Computed values

compound, system, theory, remark, result
clean Pt(111), "reaction Ru(chd)(CO)3 → C9H7O3Ru* + H* (by C-H scission; Ru(chd)(CO)3 = tricarbonyl(1,3-cyclohexadiene)ruthenium), 1.07 nm² supercell, gas pressure 10 Pa", transition-state theory on r²SCAN+rVV10, this method missed its lab check on sticking probabilities; assumes that the H is carried off; its electronic state is in doubt; other bonds change too; the adsorbed molecule has a nearly broken bond; with estimated vibrations, "log10 of net reaction events per site per second at 150 °C, disregarding competing reactions 4.2; log10 of net reaction events per site per second at 250 °C, disregarding competing reactions 4.2; log10 of net reaction events per site per second at 350 °C, disregarding competing reactions 4.1; log10 of net reaction events per site per second at 450 °C, disregarding competing reactions 4.1"
*CH₂CCC → *CHCCC + *H over Ru(0001), -, optB88-vdW//rev-vdW-DF2, not checked against measurements, "reaction energy E_rxn, non-interacting separate adsorbates -0.02 eV"